r²SCAN run on gallium zinc oxide (amorphous, 1 Ga per 1 Zn), O atom (bonded to 3 Ga; 3.47 Å from the defect) at interstitial H (charge -1; as a hydroxyl; nearest metals Ga at 2.3 Å, Zn at 2.4 Å, Zn at 2.6 Å, Zn at 2.7 Å and Zn at 2.9 Å) (remark: such values missed their lab check; a learned potential made the glass; metals trap two of the electrons) finished: ¹⁷O quadrupolar coupling constant C_Q = 5.32 MHz, quadrupolar asymmetry = 0.35
HSE06 on r2SCAN geometries run on indium gallium oxide (amorphous, 2 In per 1 Ga), O atom (bonded to 1 In and 2 Ga; 3.96 Å from the defect) at interstitial H (charge +1; as a hydroxyl; nearest metals Ga at 2.6 Å, In at 2.7 Å, In at 2.8 Å, In at 2.8 Å and Ga at 3.1 Å) (remark: such values missed their lab check; a learned potential made the glass) finished: ¹⁷O quadrupolar coupling constant C_Q = 3.25 MHz
LAK on r2SCAN geometries run on In-Ga-Zn oxide (amorphous, 2:1:3 metal atomic ratio), O atom (bonded to 3 Zn; to 4 Zn without the defect; 3.65 Å from the defect) at an O vacancy (charge +2; the missing O was bonded to 1 In, 1 Ga and 2 Zn; nearest metals Zn at 2.2 Å, Ga at 2.3 Å, Zn at 2.4 Å, In at 2.6 Å and Zn at 3.4 Å) (remark: such values missed their lab check; a learned potential made the glass) finished: ¹⁷O quadrupolar coupling constant C_Q = 1.91 MHz
HSE06 on r2SCAN geometries run on amorphous In-Ga-Zn oxide (In:Ga:Zn = 4:1:1), O atom (bonded to 3 In and 1 Zn; 3.43 Å from the defect) at an O vacancy holding one H (charge +1; as H on metal; the missing O was bonded to 3 In; nearest metals In at 2.1 Å, In at 2.2 Å, In at 2.2 Å, In at 3.0 Å and In at 3.5 Å) (remark: such values missed their lab check; a learned potential made the glass) finished: ¹⁷O quadrupolar coupling constant C_Q = -3.24 MHz